DFT results

monoclinic SrTiO₃ (#11) by r2SCAN => heat of formation -3.37 eV per atom [experimental value: SrTiO3 (Pm-3m): formation enthalpy = -1672.4 kJ/mol (298 K)]